First-principles data

Within OrbMol (a learned potential, on PBE0 structures), the reaction of HF with F2Si in an H-capped Si2O2 ring is found to have an Ea of 0.511 eV and a net energy change on reaction of -1.677 eV.
Within r2SCAN (VASP, relaxed), substitutional As on Si site 1 of plane 4, with 4 Si nearest neighbors, in sample 1 of an amorphous Ti0.50Si0.50 contact to Si is found to have a segregation energy E_seg from the bulk of -0.273 eV, a change in electron barrier height (ΔΦB,n) of -0.447 eV and a volume expansion caused by the dopant of 3.19 Å3.
the amorphous Ti0.50(Si,Ge)0.50 contact to Si0.5Ge0.5 with Se substituted for Ge at film site 11 (neighbours: 4 Ti, wide sample 9) was studied in PET-MAD (a learned potential, unrelaxed), where its segregation energy E_seg from the bulk equals -2.68 eV.
the S-doped Cu Σ9(221) grain boundary (interstitial positions 1 and 3 both occupied) was studied in PET-MAD (a learned potential), where its segregation energy per point defect equals -0.369 eV and its excess volume ΔV/A equals 1.97 Å.